Calculated properties

Within HISS, Ga on As's site near the interface of Al2O3 on cation-terminated In0.5Ga0.5As(001) (2.6 Å into the In0.5Ga0.5As from interface 1, the upper cation-terminated (001) face of In0.5Ga0.5As against Al2O3, at a site bonded to 2 Ga + 2 In) (remark: one site in one model; includes a wider rearrangement of the stack; not converged with the cell's size; its depth differs with its charge; the same calculation in HSE06 missed its lab check) is found to have an energy of the +2/0 transition level relative to the valence-band edge of In0.5Ga0.5As of 0.28 eV.